Computed values

layered hexagonal (held flat) GaN with In on 8.33% of the cation sites, clamped to the wurtzite phase's (0001) plane at -2% biaxial strain, one quasi-random Ga44In4N48 cell
functional: GGA-PBEsol
remark: the same calculation in HSE06 missed its lab check
theoretical E_g (counting any defect levels): 1.65 eV

monolayer PtSe2 on a polar monolayer of CuGaP2Se6, √3×√3 on 1×1 cells, rotated by 30°, the polar layer strained to fit, the polar layer's dipole away from PtSe2, which lies on its side without the Cu
functional: r2SCAN+rVV10
remark: not checked against measurements
theoretical E_g: 0.95 eV

perovskite-type NaTaO3, (110) film at +2% biaxial strain, space group Pna21
functional: GGA-PBEsol
remark: not checked against measurements
theoretical E_g: 2.61 eV

zincblende GaN with 16.7% Sb cation substitution, zero stress, one Ga40Sb8N48 special quasirandom structure (SQS)
functional: HSE06 on r2SCAN+rVV10 geometries
remark: this method missed its lab check
theoretical E_g (counting any defect levels): 1.16 eV

zinc blende ZnS with Mg on 8.33% of the cation sites, stress-free, one quasi-random Zn44Mg4S48 cell
functional: HSE06 on r2SCAN+rVV10 geometries
remark: this method missed its lab check
theoretical E_g (counting any defect levels): 3.50 eV

monoclinic (P21/c) ZrO2 with Sc on 6.25% of the cation sites and V on 6.25% of the cation sites, stress-free, one quasi-random Zr28Sc2V2O64 cell
functional: HSE06 on r2SCAN+rVV10 geometries
remark: not checked against measurements
theoretical E_g (counting any defect levels): 3.32 eV

polar orthorhombic Hf0.75Zr0.25O2 (S.G. 29, Pca21), 6.25% O site vacancies, uncompensated, zero stress, one Hf24Zr8O60 special quasirandom structure (SQS)
functional: HSE06 on r2SCAN+rVV10 geometries
remark: not checked against measurements
theoretical E_g (counting any defect levels): 1.55 eV

wurtzite-structure AlN containing 4.17 at.% gallium and 4.17 at.% yttrium relative to total cations, zero external stress, single Al44Ga2Y2N48 SQS cell, lowest-lying free (unconstrained) switching path found, 48-f.u. cell
functional: HSE06 on r2SCAN+rVV10 geometries
theoretical E_g (at the transition state): 4.66 eV